Simulation summary

Calculations on CH2CNHCH2 adsorbed on the Rh(111) surface with optB88-vdW//rev-vdW-DF2 (remark: the same calculation in rev-vdW-DF2 missed its lab check) yield a formation energy relative to CH4(g), NH3(g) and H2(g) of 2.61 eV.
Calculations on NiSi2 (amorphous) (liquid-quenched) with PBEsol (remark: a learned potential made the glass) yield a shortest Ni–Ni distance of 2.38 Å, a smallest distance between nickel and silicon atoms of 2.17 Å and a shortest Si–Si distance of 2.30 Å.
With ωB97M-V//ωB97X-D3(BJ), we obtain for the gas-phase dissociation MoMeCl5⁺ (rearranged) → MoCl5 + CH3⁺ (remark: not checked against measurements; far from the other functionals) a ΔE_diss(0 K) of 3.40 eV.
With ωB97M-V//ωB97X-D3(BJ), we obtain for gaseous MnBr(CO)5 (name: bromopentacarbonylmanganese) (remark: not checked against measurements) an adiabatic electron affinity (AEA) of 1.30 eV and an E(neutral) − E(anion) at the anion's equilibrium geometry of 2.16 eV.
Calculations on the reaction Ti(N(CH3)2)2* + H* → Ti(N(CH3)2)* + HN(CH3)2* on Al-terminated γ-TiAl(110) with harmonic transition-state theory on RPBE//rev-vdW-DF2 (remark: the saddle is only one stage's, and another may be higher; DFT didn't follow the whole path) yield a log10 of the reverse rate constant in s⁻¹ at 300 °C, per site at unit coverages of 8.9.
With harmonic transition-state theory on RPBE//rev-vdW-DF2, we obtain for the reaction CH3* → CH2* + H* on Ir(111) precovered with 7.8 CH3 per nm² (1.03 nm² cell) a log₁₀ of the forward rate constant k_f (s⁻¹) at 200 °C of 10.6, a log₁₀ of the forward rate constant k_f (s⁻¹) at 300 °C of 11.1 and a log₁₀ of the forward rate constant k_f (s⁻¹) at 400 °C of 11.5.
Calculations on the sodium interstitial (Na_i) in orthorhombic zirconium oxide (Pca21, no. 29) with r2SCAN (remark: a lower state may be missing) yield a number of unpaired spins in charge state +1 of 0.0 and a number of unpaired spins in charge state 0 of 1.
Calculations on adsorbed ZrCl4 on clean GaAs(110) (intact molecule, surface coverage 0.74 nm^-2) with rev-vdW-DF2//r²SCAN+rVV10 (remark: the same calculation in r2SCAN+rVV10 missed its lab check) yield an adsorption energy E_ads (negative = exothermic) of -0.94 eV.
With r²SCAN+rVV10, we obtain for CF2 on amorphous SiO2 (4.1 F per nm²) (coverage 0.69 per nm², reacted: its C on 1 O and 1 Si, inserted into a surface bond, and in the surface 1 Si-O bond opened) (remark: not checked against measurements; one small patch, and a learned potential made the glass; the surface is metastable, as it has a lower form; other products may be lower) a ΔE_ads, reactive, from the gas phase (exothermic < 0) of -1.74 eV.
With ωB97M-V/SMD//B3LYP-D4, we obtain for aqueous Ge-H bond breaking on germanium (GeH(GeH3)2-H cluster) with HF as the etching species (4 more waters included explicitly, 1 mol dm⁻³ etchant, proceeds directly with no adduct) (remark: this method missed its lab check) an electronic energy of the entrance-channel complex relative to the separated-reactant asymptote of -29.0 kJ mol⁻¹, an electronic energy of the transition state relative to the separated reactants (Ge-F forms, Ge-H breaks and 5 H transfers) of 90.1 kJ/mol and an electronic energy of the product complex relative to the isolated reactants of -18.0 kJ mol⁻¹.
With optB88-vdW//rev-vdW-DF2, we obtain for decomposition of adsorbed CCCC to adsorbed CCC and adsorbed atomic carbon on Al-terminated Al3Ta(110) (remark: not checked against measurements) a surface reaction energy ΔE, each adsorbate in its own cell of -0.59 eV.
Calculations on a freestanding (011)-oriented Hf0.5Zr0.5O2 thin film 8 cation layers thick, cut from the ferroelectric orthorhombic Pca2_1 phase (polar axis c, Hf and Zr in alternate planes, with 2 × (F⁻ added on the positive face and O replaced by F on the negative face) per 37 Å² cell, faces named by its polarization as cut) with r²SCAN on r²SCAN+rVV10 geometries (remark: not checked against measurements; the film left that phase as it relaxed, and what it became depends on the search; rough, as the bare film leaves this phase) yield a per-pair energy of placing charges on the bare film's surfaces by reaction with HF and elimination of H2O (negative means energetically favourable) of -1.765 eV.
Calculations on the reaction Ru(EtCp)* + H* → Ru* + EtCpH* on Ru(0001) (EtCpH: 1-ethylcyclopentadiene) with RPBE//rev-vdW-DF2 (remark: the saddle has no imaginary mode on a rigid slab; the saddle is only one stage's, and another may be higher; DFT didn't follow the whole path) yield a transition-state energy relative to the separately adsorbed reactants of 2.36 eV.
With r²SCAN+rVV10, we obtain for a C atom (bonded to 3 H and Al) of intact adsorbed AlMeCl2 on (0001)-oriented β-Si3N4 with surface concentrations of 6.0 × 10¹⁴ NH2/cm² and 6.0 × 10¹⁴ NH/cm² (coverage = 0.67/nm2) a shortest C–H bond of 1.09 Å, a length of the longest carbon–hydrogen bond of 1.10 Å, a C-Al bond distance of 1.95 Å and a vertical position with respect to the top non-H surface atom prior to adsorption of 2.6 Å.
With r²SCAN+rVV10, we obtain for a shorted FeCAP made of (001)-oriented Pca21 Hf0.5Zr0.5O2 and (111)-oriented, nitrogen-terminated VN electrodes (8 cation planes thick, ordered alloy, rock-salt VN strained to fit the film, abrupt single-domain model, polarization counted from cubic fluorite, planes counted from the interface that the polarization points away from) (remark: not checked against measurements; an electrode reconstructed) a Fermi-level density of states of cation layer 1 of 0.0086 per eV per cation, a Fermi-level density of states of cation layer 2 of 0.00036 per eV per cation, a Fermi-level density of states of cation layer 3 of 2.6e-05 per eV per cation, a Fermi-level density of states of cation layer 4 of 2.5e-06 per eV per cation, a Fermi-level density of states of cation layer 5 of 9.3e-06 per eV per cation and a Fermi-level density of states of cation layer 6 of 9.6e-05 per eV per cation.
Calculations on gaseous SrH2 (name: strontium dihydride) with CCSD(T)//ωB97X-D3(BJ) (remark: not checked against measurements) yield an ionization energy without geometry relaxation of 7.70 eV, an adiabatic ionization energy (rearranged cation) of 5.25 eV, an EA (vertical) of 0.60 eV, an adiabatic electron affinity (AEA) of 0.71 eV and an E(neutral) − E(anion) at the anion's equilibrium geometry of 0.78 eV.